| Crystal | Space group | Case | Method | Remark | Result |
|---|---|---|---|---|---|
| alpha-Al2O3 | R-3c | N on O's site next to Zr on Al's site, charge +1, spin 1/2, about C1 symmetry, nucleus: Al with 5 O at 1.81 to 2.03 Å and 1 N at 1.93 Å, 1.93 Å from the atom with the most spin | DFT-HSE06 | the sign means little, as η is near 1 | aluminum-27 nuclear quadrupole coupling eQV_zz/h 4.27 MHz; nuclear quadrupole coupling asymmetry η 0.91 |
| wurtzite AlN | P63mc | point defect P_Al, charge -1, spin 1/2, about Cs symmetry, nucleus: Al with 4 N at 1.87 to 1.90 Å, 6.63 Å from the atom with the most spin, mean of 2 alike | DFT-HSE06 | this charge is never the stable one | aluminum-27 nuclear quadrupole coupling eQV_zz/h 2.03 MHz; nuclear quadrupole coupling asymmetry η 0.77; spin-up minus spin-down electron count in the atom's Voronoi cell 0.002 electrons |